CaC2-type YC2, O substituting for C (OC), 1 out of 16 by LDA → density of states within about 0.4 eV of the Fermi level 0.265 states/eV per atom
ZrWN (P4/nmm, No. 129) by HISS → density of states within about 0.4 eV of the Fermi level 0.633 states/eV per atom
BaSbAs (P3m1, No. 156), Ni substituting for As (NiAs), 1 out of 9 by PBEsol → density of states within about 0.4 eV of the Fermi level 0.462 states/eV per atom
Ta3PdPt2 (P4/mmm, No. 123) by r2SCAN → density of states within about 0.4 eV of the Fermi level 0.580 states/eV per atom, shear modulus (Hill average) 112.1 GPa, Young's modulus (Hill average) 292.7 GPa, elastic constant C11 470.8 GPa, elastic constant C12 101.7 GPa, elastic constant C13 172.6 GPa
BaAuAl6 (P4/mmm, No. 123), neutral Al vacancy (VAl) (9-fold site), 32-atom simulation cell by HSE12s+SOC → density of states within about 0.4 eV of the Fermi level 0.252 states/eV per atom
MoW2Ni3P3 (Amm2, No. 38) by LDA → density of states within about 0.4 eV of the Fermi level 0.617 states/eV per atom
CaYPd6 (P-6m2, No. 187), neutral Pd vacancy (VPd) (site 2 of 2), 24-atom simulation cell by HISS → density of states within about 0.4 eV of the Fermi level 0.242 states/eV per atom
Ti4Co7Ge6 (Im-3m, No. 229), Ga substituting for Ge (GaGe), 1 out of 12 by r2SCAN → density of states within about 0.4 eV of the Fermi level 0.666 states/eV per atom